Computed values

formula & system & method & remark & result \\
\hline
amorphous In-Ga-Zn-O (In:Ga:Zn = 2:1:1) & O atom (bonded to 4 In; 3.46 Å from the defect) at interstitial H (charge -1; as a hydroxyl; nearest metals In at 2.4 Å, Ga at 2.5 Å, In at 2.8 Å, In at 2.8 Å and In at 3.2 Å) & HSE06 on r²SCAN geometries & such values missed their lab check; a learned potential made the glass; it may ionize in a larger cell; metals trap two of the electrons, and in HSE06 such forms are almost never as stable as charge +1; includes a lasting rearrangement of the glass & quadrupole coupling C_Q of ¹⁷O 2.55 MHz \\
amorphous In-Ga-Zn-O (In:Ga:Zn = 1:3:6) & O atom (bonded to 1 In, 1 Ga and 2 Zn; 3.04 Å from the defect) at an O vacancy holding one H (charge +1; as H on metal; the missing O was bonded to 1 Ga and 2 Zn; nearest metals Zn at 1.8 Å, Ga at 1.8 Å, Ga at 2.8 Å, Zn at 2.9 Å and Zn at 3.4 Å) & r2SCAN & such values missed their lab check; a learned potential made the glass & quadrupole coupling C_Q of ¹⁷O 1.58 MHz; field-gradient asymmetry η 0.40 \\
amorphous Ga-Zn-O with Ga:Zn = 1:2 & O atom (bonded to 4 Zn; 2.61 Å from the defect) at an O vacancy holding two H (charge +2; as one H on metal and a hydroxyl; the missing O was bonded to 4 Zn; nearest metals Zn at 1.8 Å, Zn at 1.9 Å, Zn at 2.1 Å, Zn at 2.4 Å and Zn at 3.4 Å) & r2SCAN & such values missed their lab check; a learned potential made the glass & quadrupole coupling C_Q of ¹⁷O -3.08 MHz; field-gradient asymmetry η 0.79 \\
amorphous In-Ga-Zn-O (In:Ga:Zn = 3:1:1) & O atom (bonded to 3 In and 1 Zn; 2.56 Å from the defect) at an O vacancy with one H 2.2 Å away (charge -1; as H on metal; the missing O was bonded to 4 In; the metals nearest to the vacant site are In at 1.8 Å, In at 2.0 Å, In at 2.4 Å, In at 2.6 Å and In at 3.7 Å) & HSE06 on r²SCAN geometries & such values missed their lab check; a learned potential made the glass; it may ionize in a larger cell; metals trap two of the electrons, and in HSE06 such forms are almost never as stable as charge +1 & quadrupole coupling C_Q of ¹⁷O 2.51 MHz \\
amorphous Ga-Zn oxide (Ga:Zn = 5:1) & O atom (bonded to 2 Ga and 1 Zn; 2.43 Å from the defect) at an O vacancy with one H 2.2 Å away (charge -1; as H on metal; the missing O was bonded to 2 Ga and 1 Zn; the metals nearest to the vacant site are Ga at 1.4 Å, Ga at 1.6 Å, Zn at 2.4 Å, Ga at 2.7 Å and Zn at 3.1 Å) & r2SCAN & such values missed their lab check; a learned potential made the glass; metals trap two of the electrons & quadrupole coupling C_Q of ¹⁷O 5.83 MHz; field-gradient asymmetry η 0.50 \\
amorphous InGaZnO4 & O atom (bonded to 2 In and 1 Ga; 3.11 Å from the defect) at an O vacancy with one H 2.3 Å away (charge +1; as H on metal; the missing O was bonded to 1 In, 1 Ga and 2 Zn; the metals nearest to the vacant site are Ga at 2.0 Å, Zn at 2.2 Å, Zn at 2.4 Å, In at 3.0 Å and Ga at 3.1 Å) & r2SCAN & such values missed their lab check; a learned potential made the glass & quadrupole coupling C_Q of ¹⁷O 4.03 MHz; field-gradient asymmetry η 0.29 \\
amorphous In-Ga-Zn-O (In:Ga:Zn = 10:1:1) & O atom (bonded to 2 In and 1 Ga; 3.22 Å from the defect) at an O vacancy with one H 2.5 Å away (charge -1; as H on metal; the missing O was bonded to 3 In and 1 Ga; the metals nearest to the vacant site are Ga at 1.6 Å, In at 2.1 Å, In at 2.2 Å, In at 2.4 Å and In at 3.6 Å) & LAK on r²SCAN geometries & such values missed their lab check; a learned potential made the glass; the structure isn't a minimum in HSE06; metals trap two of the electrons, and in HSE06 such forms are almost never as stable as charge +1 & quadrupole coupling C_Q of ¹⁷O 4.45 MHz \\
amorphous In-Ga-O with In:Ga = 3:1 & O atom (bonded to 2 In and 1 Ga; 3.53 Å from the defect) at an O vacancy (charge +2; the missing O was bonded to 4 In; nearest metals In at 2.2 Å, In at 2.4 Å, In at 2.7 Å, In at 2.7 Å and In at 3.3 Å) & r2SCAN & such values missed their lab check; a learned potential made the glass; includes a lasting rearrangement of the glass & quadrupole coupling C_Q of ¹⁷O 5.83 MHz; field-gradient asymmetry η 0.21 \\
amorphous In-Ga-Zn-O (In:Ga:Zn = 2:3:1) & O atom (bonded to 2 Ga and 1 Zn; 2.57 Å from the defect) at interstitial H (charge -1; as H on metal; nearest metals Ga at 1.7 Å, Zn at 1.8 Å, Ga at 2.7 Å, Ga at 3.1 Å and In at 3.2 Å) & LAK on r²SCAN geometries & such values missed their lab check; a learned potential made the glass; usually not the lowest form at this charge & quadrupole coupling C_Q of ¹⁷O 5.44 MHz \\
amorphous In-Zn-O with In:Zn = 1:3 & O atom (bonded to 1 In and 2 Zn at 1.91 to 2.05 Å), pristine, quenched model 6 & HSE06 on r²SCAN geometries & such values missed their lab check; a learned potential made the glass & quadrupole coupling C_Q of ¹⁷O 4.29 MHz \\
amorphous In-Ga-Zn-O (In:Ga:Zn = 2:1:3) & O atom (bonded to 1 Ga and 3 Zn; 3.26 Å from the defect) at interstitial H (charge +1; as a hydroxyl; nearest metals In at 2.7 Å, In at 2.8 Å, Zn at 2.8 Å, Zn at 2.8 Å and Ga at 3.1 Å) & LAK on r²SCAN geometries & such values missed their lab check; a learned potential made the glass; includes a lasting rearrangement of the glass & quadrupole coupling C_Q of ¹⁷O -1.00 MHz \\
amorphous In-Ga oxide (In:Ga = 1:2) & O atom (bonded to 2 In and 1 Ga at 1.81 to 2.15 Å), defect-free, quenched sample 6 & HSE06 on r²SCAN geometries & such values missed their lab check; a learned potential made the glass & quadrupole coupling C_Q of ¹⁷O -4.25 MHz \\
amorphous In-Ga-Zn-O (In:Ga:Zn = 1:1:2) & O atom (bonded to 1 In, 2 Ga and 1 Zn; 3.16 Å from the defect) at interstitial H (charge -1; as a hydroxyl; nearest metals Zn at 2.5 Å, Ga at 2.5 Å, Zn at 2.6 Å, Ga at 2.7 Å and Zn at 2.8 Å) & HSE06 on r²SCAN geometries & such values missed their lab check; a learned potential made the glass; metals trap two of the electrons, and in HSE06 such forms are almost never as stable as charge +1; includes a lasting rearrangement of the glass & quadrupole coupling C_Q of ¹⁷O -2.92 MHz \\
amorphous In-Zn-O with In:Zn = 1:5 & O atom (bonded to 4 Zn; 3.51 Å from the defect) at an O vacancy holding one H (charge +1; as H on metal; the missing O was bonded to 1 In and 3 Zn; nearest metals In at 2.0 Å, Zn at 2.1 Å, Zn at 2.3 Å, Zn at 3.1 Å and Zn at 3.2 Å) & HSE06 on r²SCAN geometries & such values missed their lab check; a learned potential made the glass & quadrupole coupling C_Q of ¹⁷O -3.06 MHz \\
amorphous In-Ga-O with In:Ga = 2:1 & O atom (bonded to 3 In; 2.70 Å from the defect) at interstitial H (charge -1; as a hydroxyl; nearest metals In at 2.6 Å, In at 2.8 Å, In at 2.8 Å, In at 2.8 Å and Ga at 2.8 Å) & LAK on r²SCAN geometries & such values missed their lab check; a learned potential made the glass; metals trap two of the electrons, and in HSE06 such forms are almost never as stable as charge +1; includes a lasting rearrangement of the glass & quadrupole coupling C_Q of ¹⁷O 5.12 MHz \\
amorphous In-Ga-Zn-O (In:Ga:Zn = 5:1:6) & O atom (bonded to 2 In and 1 Zn; 3.85 Å from the defect) at an O vacancy holding one H (charge -1; as H on metal; the missing O was bonded to 3 In and 1 Zn; nearest metals Zn at 1.7 Å, In at 1.9 Å, In at 2.7 Å, Zn at 3.1 Å and In at 3.2 Å) & r2SCAN & such values missed their lab check; a learned potential made the glass; metals trap two of the electrons, and in HSE06 such forms are almost never as stable as charge +1 & quadrupole coupling C_Q of ¹⁷O 4.53 MHz; field-gradient asymmetry η 0.13 \\
amorphous In-Ga-Zn-O (In:Ga:Zn = 2:1:2) & O atom (bonded to 2 In and 1 Ga; 2.77 Å from the defect) at interstitial H (charge +1; as a hydroxyl; nearest metals In at 2.6 Å, Zn at 2.7 Å, In at 2.7 Å, Ga at 2.7 Å and In at 3.0 Å) & LAK on r²SCAN geometries & such values missed their lab check; a learned potential made the glass & quadrupole coupling C_Q of ¹⁷O 4.58 MHz \\
amorphous Ga-Zn-O with Ga:Zn = 1:1 & O atom (bonded to 3 Ga and 1 Zn; 3.33 Å from the defect) at an O vacancy holding one H (charge -1; as H on metal; the missing O was bonded to 1 Ga and 3 Zn; nearest metals Zn at 1.7 Å, Ga at 1.7 Å, Zn at 1.8 Å, Zn at 2.1 Å and Zn at 3.7 Å) & HSE06 on r²SCAN geometries & such values missed their lab check; a learned potential made the glass; it may ionize in a larger cell; metals trap two of the electrons & quadrupole coupling C_Q of ¹⁷O -3.12 MHz \\
amorphous In-Ga-Zn-O (In:Ga:Zn = 3:2:1) & O atom (bonded to 1 In, 1 Ga and 1 Zn; 2.61 Å from the defect) at interstitial H (charge -1; as H on metal; nearest metals In at 1.8 Å, In at 2.2 Å, Zn at 2.8 Å, In at 3.2 Å and Ga at 3.4 Å) & r2SCAN & such values missed their lab check; a learned potential made the glass; usually not the lowest form at this charge & quadrupole coupling C_Q of ¹⁷O 5.73 MHz; field-gradient asymmetry η 0.53 \\
amorphous In-Ga-O with In:Ga = 1:1 & O atom (bonded to 1 In and 2 Ga; 3.81 Å from the defect) at an O vacancy (charge +2; the missing O was bonded to 1 In and 2 Ga; nearest metals In at 2.2 Å, Ga at 2.4 Å, Ga at 2.8 Å, In at 2.9 Å and In at 3.4 Å) & HSE06 on r²SCAN geometries & such values missed their lab check; a learned potential made the glass; includes a lasting rearrangement of the glass & quadrupole coupling C_Q of ¹⁷O -5.09 MHz \\
amorphous In-Ga-Zn oxide (In:Ga:Zn = 1:1:4) & O atom (bonded to 2 In and 2 Zn; 2.97 Å from the defect) at an O vacancy (charge 0; the missing O was bonded to 2 In and 2 Zn; nearest metals In at 1.5 Å, Zn at 1.8 Å, Zn at 2.2 Å, Ga at 3.0 Å and In at 3.1 Å) & LAK on r²SCAN geometries & such values missed their lab check; a learned potential made the glass & quadrupole coupling C_Q of ¹⁷O 2.60 MHz \\
amorphous-phase In$_{2}$O$_{3}$ & O atom (bonded to 4 In; 3.52 Å from the defect) at interstitial H (charge -1; as a hydroxyl; nearest metals In at 2.5 Å, In at 2.6 Å, In at 2.8 Å, In at 2.9 Å and In at 3.0 Å) & HSE06 on r²SCAN geometries & such values missed their lab check; a learned potential made the glass; it may ionize in a larger cell; metals trap two of the electrons, and in HSE06 such forms are almost never as stable as charge +1; includes a lasting rearrangement of the glass & quadrupole coupling C_Q of ¹⁷O -2.54 MHz \\
amorphous-phase Ga$_{2}$O$_{3}$ & O atom (bonded to 3 Ga at 1.86 to 1.98 Å), pristine, quenched model 6 & r2SCAN & such values missed their lab check; a learned potential made the glass & quadrupole coupling C_Q of ¹⁷O 5.82 MHz; field-gradient asymmetry η 0.14 \\
amorphous Ga-Zn oxide (Ga:Zn = 2:1) & O atom (bonded to 3 Ga; 2.74 Å from the defect) at an O vacancy holding one H (charge +1; as H on metal; the missing O was bonded to 3 Ga; nearest metals Ga at 1.8 Å, Ga at 1.9 Å, Ga at 2.8 Å, Ga at 3.5 Å and Ga at 3.7 Å) & LAK on r²SCAN geometries & such values missed their lab check; a learned potential made the glass; includes a lasting rearrangement of the glass & quadrupole coupling C_Q of ¹⁷O 6.02 MHz \\
amorphous In-Ga-Zn-O (In:Ga:Zn = 1:4:1) & O atom (bonded to 3 Ga and 1 Zn; 3.63 Å from the defect) at an O vacancy (charge +2; the missing O was bonded to 1 In and 3 Ga; nearest metals Ga at 2.1 Å, Ga at 2.2 Å, Ga at 2.3 Å, In at 2.5 Å and Ga at 3.1 Å) & r2SCAN & such values missed their lab check; a learned potential made the glass; includes a lasting rearrangement of the glass & quadrupole coupling C_Q of ¹⁷O 3.67 MHz; field-gradient asymmetry η 0.74 \\
amorphous In-Zn oxide (In:Zn = 5:1) & O atom (bonded to 3 In at 2.18 to 2.26 Å), defect-free, quenched sample 4 & HSE06 on r²SCAN geometries & such values missed their lab check; a learned potential made the glass & quadrupole coupling C_Q of ¹⁷O 2.36 MHz \\
amorphous Ga-Zn-O with Ga:Zn = 1:5 & O atom (bonded to 1 Ga and 3 Zn; 2.94 Å from the defect) at an O vacancy holding two H (charge +2; as one H on metal and a hydroxyl; the missing O was bonded to 4 Zn; nearest metals Zn at 1.9 Å, Zn at 2.0 Å, Zn at 2.4 Å, Zn at 2.7 Å and Zn at 3.5 Å) & HSE06 on r²SCAN geometries & such values missed their lab check; a learned potential made the glass & quadrupole coupling C_Q of ¹⁷O -2.53 MHz \\
amorphous In-Zn oxide (In:Zn = 1:1) & O atom (neighbours Zn at 2.02 Å (which has 5 O), In at 2.17 Å (5 O), In at 2.18 Å (5 O), Zn at 2.29 Å (4 O); 2.66 Å from the defect) at an O vacancy (charge 0; the missing O was bonded to 2 In and 2 Zn; nearest metals In at 1.7 Å, In at 2.0 Å, Zn at 2.1 Å, Zn at 2.5 Å and In at 3.6 Å) & HSE06 on r²SCAN geometries & such values missed their lab check; a learned potential made the glass & quadrupole coupling C_Q of ¹⁷O -2.34 MHz; field-gradient asymmetry η 0.40 \\
amorphous In-Zn oxide (In:Zn = 2:1) & O atom (bonded to 3 In; 2.56 Å from the defect) at an O vacancy holding two H (charge +2; as one H on metal and a hydroxyl; the missing O was bonded to 4 In; nearest metals In at 1.9 Å, In at 2.0 Å, In at 2.4 Å, In at 2.6 Å and In at 3.3 Å) & r2SCAN & such values missed their lab check; a learned potential made the glass; includes a lasting rearrangement of the glass & quadrupole coupling C_Q of ¹⁷O 4.55 MHz; field-gradient asymmetry η 0.51 \\
amorphous In-Ga-Zn-O (In:Ga:Zn = 1:2:1) & O atom (bonded to 1 In and 2 Ga; 3.62 Å from the defect) at an O vacancy (charge +2; the missing O was bonded to 1 In, 1 Ga and 1 Zn; nearest metals Zn at 2.4 Å, Ga at 2.8 Å, In at 2.9 Å, Ga at 3.1 Å and Ga at 3.2 Å) & HSE06 on r²SCAN geometries & such values missed their lab check; a learned potential made the glass & quadrupole coupling C_Q of ¹⁷O 5.30 MHz \\
amorphous In-Ga-Zn-O (In:Ga:Zn = 3:1:2) & O atom (bonded to 2 In and 1 Ga; 2.56 Å from the defect) at an O vacancy holding two H (charge +2; as one H on metal and a hydroxyl; the missing O was bonded to 4 In; nearest metals In at 2.1 Å, In at 2.3 Å, In at 2.3 Å, In at 2.6 Å and Ga at 3.5 Å) & LAK on r²SCAN geometries & such values missed their lab check; a learned potential made the glass & quadrupole coupling C_Q of ¹⁷O 4.89 MHz \\